First-principles data

Formula; Space group; measured; Functional; Remark; Formation energy from the elements [eV per atom]
UBiTe; P4/nmm; -; DFT-r2SCAN; doubtful: it includes the strain energy of another functional's geometry; -0.77
Ti₄C₃Ge MAX phase; -; -; DFT-r2SCAN; -; -1.01
orthorhombic Ag₂GeS₃; Imm2, orthorhombic; Ag2GeS3 (Cmc21): formation enthalpy = -198 kJ/mol (298 K, EMF); BEEF-vdW; doubtful: it includes the strain energy of another functional's geometry; -0.24
monoclinic Al₃BAs₂P₂; Cm, monoclinic; -; GAM; -; 0.17
Cu4GaGe; Imma; -; optB86b-vdW; doubtful: it includes the strain energy of another functional's geometry; -0.02
tetragonal PtAu₂Zn; P4mm, tetragonal; -; BEEF-vdW; -; -0.20
cubic Ta₃Fe; Pm3̄n, cubic; -; DFT-HSE06; -; 0.32
Mn2Hf3S8; C2/m; -; GAM; -; -1.00
tetragonal Co₂Zn₂Ga; P4/mbm, tetragonal; -; DFT-r2SCAN; -; 0.04
SbPS3; Pmn21; -; rev-vdW-DF2; -; -0.22
tetragonal Ir₃Co₄Pt; P4mm, tetragonal; -; DFT-HSE06; doubtful: it includes the strain energy of another functional's geometry; -0.07
hexagonal NbB₂; P6₃/mmc, hexagonal; NbB2 (hexagonal, P6/mmm): formation enthalpy = -246.9 kJ/mol; DFT (LDA); doubtful: it includes the strain energy of another functional's geometry; -0.68
cubic BaPbHfNbO₆; F4̄3m, cubic; -; DFT-PBEsol; -; -2.79
orthorhombic Rb₂CuAuI₄Br₂; Fmmm, orthorhombic; -; PET-OMat-S (machine-learned potential); -; -0.86
tetragonal Hf₃TiCr₂Ir₂; I4mm, tetragonal; -; DFT-r2SCAN; doubtful; -0.48
tetragonal Ag₂CuSnS₄; I4̄, tetragonal; -; DFT-r2SCAN; -; -0.33
monoclinic PtCu₅; C2/m, monoclinic; -; DFT-PBEsol; -; -0.06
TaNb4Mn5; P4/mmm; -; DFT-HSE06; doubtful: it includes the strain energy of another functional's geometry; 0.49
orthorhombic MgLaNiAl; Cmc2₁, orthorhombic; -; r²SCAN-L; doubtful: it includes the strain energy of another functional's geometry; -0.42
tetragonal CrTiCN; P4mm, tetragonal; -; SevenNet-l3i5 (machine-learned potential); -; -0.77
orthorhombic Sr₂ZnPAs; Cmc2₁, orthorhombic; -; DFT-HSE06; -; -1.07
CaLaY2C8; Imma; -; DFT-PBEsol; -; -0.12
orthorhombic Sr₂HgAsSb; Cmc2₁, orthorhombic; -; DFT-r2SCAN; -; -1.02
Y2ScZn; P4mm; -; r²SCAN-L; doubtful: it includes the strain energy of another functional's geometry; -0.16
monoclinic Ti₄C₂O; C2/m, monoclinic; -; MACE-MPA-0 (machine-learned potential); -; -1.31
monoclinic Ti₈Ge₄AlSnPb₂; C2/m, monoclinic; -; DFT-HSE06; -; -0.24
orthorhombic Rb₂MgClBr₃; Immm, orthorhombic; -; DFT-HSE06; -; -1.91
monoclinic YScO₄; Cm, monoclinic; -; TM; doubtful: it includes the strain energy of another functional's geometry; -3.04
Sc3Zr; P4/mmm; -; DFT-r2SCAN; -; 0.04
cubic Fr₂Se; Fm3̄m, cubic; -; PET-MAD-S 1.6 (machine-learned potential); -; -1.09
tetragonal TiIn₃; I4/mmm, tetragonal; -; DFT-r2SCAN; -; -0.13
RuPd2Ni3GeSi2; Amm2; -; PET-OMat-S (machine-learned potential); -; -0.48